HSE run on BaAl2As2 in P21/c, carriers: holes finished: assured hole DOS mass m_dh calculated with the HSE06 hybrid functional = 1.63 m₀, minimum same-k energy spacing between the topmost valence band and the next near the valence band maximum in HSE06 = 0.18 eV